First-principles data

formula	space group	theory	remark	wavenumber of the lowest-lying optical phonon at the Brillouin zone centre (negative if imaginary) [cm^-1]
CaLa2O6Zr	R-3	MACE-MPA-0 (machine-learned potential)	-	92.33
CHf6N2	P-31m	PET-OMAD-S (machine-learned potential)	-	111.0
CuNiSc	Cmcm	PET-OMat-S (machine-learned potential)	-	105.0
Pd6SnTe2	P-62m	SevenNet-l3i5 (machine-learned potential)	-	31.58
GeInS3	P-31m	SevenNet-l3i5+D3(BJ) (machine-learned potential)	-	46.83
MoNb5	Cmmm	MACE-MPA-0 (machine-learned potential)	-	119.2
Au2CaZn5	Immm	DFT-PBEsol	-	40.42
Ga5Mn2Ti	I4/mmm	MACE-MPA-0 (machine-learned potential)	-	96.12
strontium digermanide (SrGe2)	R-3m	DFT-PBEsol	-	72.37
ordered AlAs0.5Sb0.5	Pmc2_1	DFT (LDA)	-	50.05
BaRhPdBi2	P21/m	DFT-PBEsol	-	32.02
S4Se2Sn3	P-1	PET-OMat-S+D3(BJ) (machine-learned potential)	-	66.83
AgCoCu4	P4mm	PET-OMat-S (machine-learned potential)	-	73.94
Hf4MgZr5	P4/mmm	DFT-PBEsol	-	32.95
C2Mo2V	R-3m	DFT-PBEsol	-	117.4
MoCoGe	Pnma	DFT-PBEsol	-	84.97
Pb3SnSSe3	Cm	DFT-PBEsol	doubtful: it relaxed to a cell whose proportions differ from the given one's by over 8%	40.70
Ca3Cu4Si2	C2/m	DFT-PBEsol	-	75.37
HfO6V2	C2/m	DFT-PBEsol	-	88.89
IrTiV2	F-43m	PET-OMat-S (machine-learned potential)	-	206.2
AlHf2N	R-3m	DFT-PBEsol	-	105.0
Ba4PPt	C2/c	PET-OMAD-S (machine-learned potential)	-	30.02
Co2Ti3	P4/mmm	DFT-PBEsol	-	65.94
ScTiCo2	Fm-3m	DFT-PBEsol	-	178.5
Pd5Ni2	I4/mmm	MEAM (force field)	-	63.65
Ag2CaS2	P-3m1	DFT-PBEsol	-	78.41
CdO6SnW	P4_2nm	DFT-PBEsol	-	63.56
Cs5CuSb2	R-3m	DFT-PBEsol	-	30.35
AlCu2Hf	P6_3/mmc	DFT-PBEsol	-	99.99
Nb3Ta10	P-1	PET-OMat-S (machine-learned potential)	-	67.99
Ir2NiCu2Al5	Amm2	DFT-PBEsol	-	26.60
Co4MoNb	P-3m1	DFT-PBEsol	-	61.31